| formula | space group | method | incompressibility [GPa] |
|---|---|---|---|
| rhombohedral Li₈O₆Pb | R3̄ | r²SCAN | 91 |
| hexagonal As₃GeLaRh₆ | P6̄m2 | r²SCAN | 189 |
| orthorhombic La₃Pd₂Sn₃ | Cmcm | r²SCAN | 71 |
| keithconnite (Pd₂₀Te₇) | - | r²SCAN | 124 |